First-principles data

With LDA, we obtain for YOI (yttrium oxide iodide) (space group R-3m) (+2.4% biaxial strain in the (0001) plane) a hole mass (harmonic mean over directions) of 0.811 m_e.

With PBEsol, we obtain for HgGa$_{4}$As$_{4}$S (space group R3m) (-1.2% biaxial strain in the (10-10) plane) (remark: doubtful: the gap is so narrow that the bands may be inverted) a hole mass (harmonic mean over directions) of 0.068 m_e.

With r2SCAN, we obtain for CaTiPb$_{2}$O$_{6}$ (space group F-43m) (on the lattice of SrTiPb2O6) (remark: doubtful) a hole mass (harmonic mean over directions) of 1.399 m_e.

With PBEsol+D3(BJ), we obtain for BaHSI (space group P63mc) (remark: doubtful) a hole mass (harmonic mean over directions) of 2.658 m_e.

Calculations on LiAsO2 (space group P4/nmm) with MGGAC yield a hole mass (harmonic mean over directions) of 0.475 m_e and a median energy of the optical transitions of 4.569 eV.

With MS-PBEl, we obtain for Ga$_{5}$PAs$_{3}$Sb (space group Imm2) a hole mass (harmonic mean over directions) of 0.085 m_e.

With PBEsol+D3(BJ), we obtain for SnCl3Br (space group Pmn21) (at 0.5 GPa) a hole mass (harmonic mean over directions) of 2.103 m_e.

With PBEsol, we obtain for Rb2SiH6 (space group Fm-3m) (-1% biaxial strain in the (111) plane) a hole mass (harmonic mean over directions) of 1.230 m_e, an energy relative to the unstrained cell of 0.815 meV/atom and a mean in-plane stress, positive in tension of -0.416 GPa.